We ran DFT (r2SCAN) on As5GeY6 (C2/m) and found that its ε″ (interband, 0.5 eV) is 26, its ε″ (interband, 0.75 eV) is 19, its ε″ (interband, 1 eV) is 12, its ε″ (interband, 1.25 eV) is 11, its ε″ (interband, 1.5 eV) is 10 and its ε″ (interband, 2 eV) is 7.9.
When monoclinic potassium hexachlorotellurate is calculated with r2SCAN+rVV10, the distance to the convex hull is 0.0 meV atom⁻¹, the cohesive energy per atom is 2.88 eV per atom, the density ρ is 2.72 g cm⁻³ and the heat of formation with spin-orbit effects included is -1.516 eV per atom. Experimentally, K2TeCl6 (phase not stated) has a density of 2.645 g/cm³.
We ran DFT (r2SCAN) on BaPt5Ga2 (Immm) and found that its real part of the relative permittivity at 633 nm is 0.29 and its Im(ε) at 633 nm is 28.
When CFe2RuSc (P4/mmm) is calculated with DFT (r2SCAN), the absorption cross section per unit volume of a small sphere in water from 400 to 700 nm is 12 μm²/μm³ and the absorption cross section per unit volume of a small sphere in water from 700 to 1350 nm is 5.5 μm²/μm³.
When Rb4BeH6 (Cm) is calculated with DFT (r2SCAN), the n-type DOS effective mass is 3.6 m₀, the effective DOS N_c (T = 300 K) is 1.7e+20 cm⁻³, the E_CB2 − E_CB1 is 0.59 eV, the m_h* is 3.7 m₀, the density-of-states mass m_d* for holes is 5.7 m₀ and the valence-band effective DOS at 300 K is 3.4e+20 cm⁻³.
We ran DFT (r2SCAN) on ErRh2Si2 (I4/mmm) and found that its absorption cross section per unit volume of a small sphere in water from 400 to 700 nm is 22 μm²/μm³ and its absorption cross section per unit volume of a small sphere in water from 700 to 1350 nm is 4.8 μm²/μm³.
When Pd2SbSr (Pnma) is calculated with DFT (r2SCAN), the absorption cross section per unit volume of a small sphere in water from 400 to 700 nm is 16 μm²/μm³ and the absorption cross section per unit volume of a small sphere in water from 700 to 1350 nm is 5.3 μm²/μm³.
When TlMnAlF6 (P312) is calculated with r2SCAN+U, the Al–F nearest-neighbor distance is 1.82 Å, the Mn–F nearest-neighbor distance is 2.12 Å and the Tl–F nearest-neighbor distance is 2.80 Å.
We ran hybrid DFT (HSE06) on beta-GaS (P63/mmc) and found that its theoretical minimum direct energy gap is 2.71 eV and its theoretical band gap including spin-orbit coupling is 2.40 eV. In the lab, it shows a smallest direct gap of 3.05 eV (hexagonal) and a band gap of 2.5 eV.
When Ag4GeTe3 (Cc) is calculated with r2SCAN+rVV10, the effective mass of electrons is 0.69 m₀.
We ran r2SCAN+rVV10 on Ir2PtTe6 (C2/m) and found that its rigidity modulus is 38.1 GPa, its Young's modulus is 100 GPa, its Poisson's ratio (μ) is 0.32, its density ρ is 10.1 g cm⁻³, its B is 84.7 GPa and its universal anisotropic index is 1.1.
We ran r2SCAN shifted to the HSE06 gap on Cl6NbO4Pr3 (P6_3/m) and found that its index of refraction at 589 nm for light polarized perpendicular to the c-axis is 2.00 and its RI at 589 nm (along c) is 2.06.
We ran DFT (r2SCAN) on AgLa2N (Cmcm) and found that its N 2p PDOS per atom integrated over occupied states is 3.9 and its occupied N 2p band center relative to the Fermi level is -3.05 eV.
We ran r2SCAN with spin–orbit coupling on CaK5P4Ta (Cc) and found that its SOC-induced valence-band spin splitting is 0.00 meV, its SOC-induced conduction-band spin splitting is 10 meV and its k-linear conduction-band spin-splitting coefficient is 0.10 eV Å.
When HfSi2Ti (P2_1/m) is calculated with DFT (r2SCAN), the density of states at the Fermi level with spin-orbit coupling is 0.22 per eV per atom and the cohesive energy E_c including the spin-orbit interaction is 5.80 eV per atom.
We ran DFT (r2SCAN) on ErGaZn (P6_3mc) and found that its plasma energy ħω_p is 2.62 eV, its v_F,rms is 6.63 ×10⁵ m/s, its ρλ is 48.9 ×10⁻¹⁶ Ω m², its lowest Drude plasma frequency is 1.61 eV, its ω_p,max is 3.00 eV and its resistivity–mean free path product along the best axis is 38.3 ×10⁻¹⁶ Ω m².